Computed values

formula	symmetry	case	theory	E_f [eV/atom]	lab value
KC9	R-3m	-	r2SCAN+rVV10	0.0	-
TaVGeC	No. 164	-	r2SCAN	-0.5	-
Ag2NiCoO4	P2/m	-	r2SCAN	-0.9	-
KPt2S3	R-3m	-	HSEsol	-0.8	-
Cu₂WO₄	No. 42	-	r2SCANh	-1.5	-
Ag2TiCl6	P42/mnm	-	r2SCAN+U+rVV10	-1.2	-
Bi₂O₃	No. 62	-	r2SCAN+rVV10	-1.3	Bi2O3 (P21/c): formation enthalpy = -584 kJ/mol
RbPbCl₃	No. 161	-	r2SCAN+rVV10	-1.8	-
Fe₂OI₄	No. 12	-	r2SCAN+rVV10	-0.6	-
LuCu₃S₃	No. 148	-	PBE	-0.8	-
ZrMn₂N	No. 129	-	r2SCAN+rVV10	-1.0	-
Hg₂PtSe₂	No. 55	-	r2SCAN+rVV10	-0.1	-
AgNS₂O₄F₂	No. 5	-	r2SCAN	-1.1	-
PtCuBe₂	No. 4	-	r2SCAN	-0.4	-
Li₃GaI₆	No. 12	-	r2SCAN+rVV10	-1.0	-
ordered Cs₀.₅Rb₀.₅Au	No. 63	-	PBE	-0.3	-
Cu3Mn2Cl10	C2/m	-	r2SCAN	-1.1	-
B2 YbAu	-	-	r2SCAN	-0.9	-
NaBaCoFeO₄	No. 7	-	r2SCAN	-1.9	-
CsAuI₂	No. 141	-	r2SCAN	-0.9	-
MnFeO₃(OH)	No. 3	-	r2SCAN+rVV10	-1.7	-
LiCu₃ZrS₄	No. 215	-	r2SCAN	-0.9	-
Mn₅FeIr₂Ge	No. 31	-	r2SCAN	-0.2	-
Rb₂MnCl₅	No. 123	-	r2SCAN+U	-1.8	-
TaI₃Br	No. 8	-	r2SCAN+rVV10	-0.7	-
Ba₂RuO₃(BO₃)	No. 186	-	r2SCAN	-2.4	-
MnPt₂Cu	No. 123	-	r2SCAN	-0.5	-
Tl3Sb2Te4I	R-3m	-	r2SCAN+rVV10	-0.3	-
Mg₂Ta₂Os₃Pt	No. 132	-	PBE	-0.4	-
TaRhSn	No. 189	-	r2SCAN	-0.2	-
Li₁₁Co₂N₇	No. 5	ISPIN = 1	r2SCAN	-0.3	-
TlBaSnSbTe₅	No. 36	-	r2SCAN+rVV10	-0.6	-